DFT results

| compound | space group | system | theory | remark | result |
|---|---|---|---|---|---|
| ordered BaTe₀.₂₅Se₀.₇₅ | Im3̄m | - | MS-PBEl | - | directionally averaged hole effective mass (harmonic mean) 0.351 m₀ |
| NbI₅ (niobium pentaiodide) | P2₁/c | point defect S_I (site 2 of 5), substituted fraction x = 1/20 | r²SCAN+D3(BJ) | - | cell parameter a 10.68 Å; unit cell dimension b 6.380 Å; unit cell dimension c 14.05 Å; average distance from the impurity site to its closest neighbour 2.151 Å; volume change per atom -2.593 % |
| Sc₄PSe₂S | P2/m | neutral point defect V_Se (site 2 of 2), supercell of 32 atoms | HSE06 | - | electronic density of states near the Fermi level (within about 0.4 eV) 0.365 states/eV per atom |
| MgYRh | Pnma | - | PBEsol | - | softest optical mode frequency at q = 0 (negative if unstable) 77.74 1/cm |
| Rb₂PdSe₂ | Immm | - | SevenNet-l3i5+D3(BJ) (machine-learned potential) | - | Voigt–Reuss–Hill shear modulus 13.17 GPa; modulus of elasticity (Hill average) 34.43 GPa; Poisson's ratio ν_H in the Hill approximation 0.307; polycrystalline longitudinal sound velocity 3.075 km s⁻¹; transverse elastic wave velocity in the polycrystal 1.623 km s⁻¹; Debye temperature derived from elastic moduli 176.0 K |
| η-Ti₃Cu₃O | - | - | MS-B86bl | doubtful: the average over energy may be far from the value at the Fermi level itself, and can even change the other way | electronic density of states near the Fermi level (within about 0.4 eV) 0.865 states/eV per atom |
| MnNiSn(101̄0) slab | P6₃/mmc | t_film = 11.2 Å | HSE06 | - | workfunction 4.54 eV |
| Cr₂Pt₆B | - | (111) surface slab, ca. 14 Å thick, in the ordered crystal's own setting | r2SCAN | - | workfunction 5.52 eV |
| LiBaP(112̄0) slab | P6₃/mmc | t_film = 11.2 Å | MACE-MPA-0 (machine-learned potential) | - | E_surf 0.73 J/m2 |
| Pd₇GaAs₂(100) slab | I4/mmm | t_film = 5.9 Å | r²SCAN+SOC | - | calculated band-gap energy 0.00 eV |
| ordered FeSi₀.₇₅Ge₁.₂₅ | C2 | - | r2SCAN | - | calculated density 5.912 g/cc; average nearest-neighbour interatomic distance 2.261 Å; cell parameter a 9.901 Å; unit cell dimension b 8.124 Å; unit cell dimension c 5.755 Å; lattice parameter β (conventional cell) 125.5 deg |
| CrZn₄ | - | (110) surface slab, ~13 Å slab cut parallel to {210} of the cubic parent structure, with Cu occupying the outermost Zn sites | PBEsol | doubtful: the result may have an error that comes from the set-up or the analysis | maximum local spin moment 3.265 μB |
| Sr₂Ag(110) slab | C2/m | t_film = 12.0 Å | r2SCAN | - | E_surf 0.57 J/m2 |
| ScTiCo₂(110) slab | P4/mmm | t_film = 6.3 Å | PBEsol+DMFT | - | largest paramagnetic-state d-shell local moment at long times 0.254 μB; largest equal-time local magnetic moment of any d shell 1.643 μB; quasiparticle mass renormalisation 1.372 |
| ScTeSe₄ | C2/m | - | r²SCAN+D3(BJ) | - | average interlayer spacing 5.992 Å |
| Y2NiZn7 | P-4m2 | - | optB86b-vdW | - | electronic density of states near the Fermi level (within about 0.4 eV) 0.605 states/eV per atom |